Simulation summary

[r2SCAN+rVV10] I4/mmm ZrAl3(001) on Pm-3m BaSnO3(100) (remark: this method failed a lab check: work of separation): ideal work of separation = 3.07 J/m2
[r2SCAN+rVV10] Im-3m Cs(110) on R-3m B(11-20), fit 3 (remark: this method failed a lab check: work of separation): ideal work of separation = 1.07 J/m2